With rev-vdW-DF2//r²SCAN+rVV10, we obtain for the reaction HfH2* + Cl* + H2(g) → HfH3* + HCl(g) at a top Hf atom (originally bonded to 4 O and 3 Cl) on chlorinated monoclinic HfO2(-111), with 9.2 Cl per nm² (1.31 nm² cell) (remark: not checked against measurements; includes the strain of a crowded layer; may include a rearrangement of the surface) a ligand uptake energy (negative = exothermic) of 0.35 eV.

With RPBE//r²SCAN+rVV10, we obtain for the reaction Al(CH3)* + F* + Al(CH3)3(g) → Al(CH3)2* + AlF(CH3)2(g) at the added Al atom (originally bonded to 5 F) on α-AlF₃ (011̄2) surface with one additional AlF₃ unit on it (1.92 nm² surface cell) (remark: not checked against measurements) a ligand uptake energy (negative = exothermic) of -0.06 eV.

Calculations on the reaction Al(Me2amd)2* + F* + H(Me2amd)(g) → Al(Me2amd)3* + HF(g) (Me2amd = N,N'-dimethylacetamidinate) at a top Al atom (originally bonded to 3 O and 3 F) on fluorinated α-Al2O3(0001), with 15.3 F per nm² (1.37 nm² cell) with rev-vdW-DF2//r²SCAN+rVV10 (remark: not checked against measurements; a state may be metastable) yield a ligand uptake energy (negative = exothermic) of 1.83 eV.

Calculations on the reaction HfCl3* + F* + HCl(g) → HfCl4* + HF(g) at the added Hf atom (originally bonded to 6 F) on HfF4(100) with one added HfF4 unit (1.52 nm² cell) with rev-vdW-DF2//r²SCAN+rVV10 (remark: not checked against measurements; a state may be metastable) yield a ligand uptake energy (negative = exothermic) of 0.34 eV.